We ran r²SCAN+rVV10 on C4H18Ca2Cl4O8 (P21/c) and found that its energy of exfoliation is 23.0 meV Å⁻², its exfoliation energy is 40 meV/atom, its exfoliation energy without layer relaxation is 40.8 meV Å⁻², its depth of the monolayer valence band maximum below the vacuum level is 6.65 eV and its 1L electron affinity is 0.99 eV.
When PuCCl (C2/m) is calculated with r²SCAN+rVV10, the energy of exfoliation is 15.4 meV Å⁻², the exfoliation energy is 33 meV/atom, the single-layer work function Φ is 5.05 eV, the monolayer thickness excluding van der Waals radii is 6.60 angstrom and the single-layer strain on separation from the parent crystal is 0.0 %.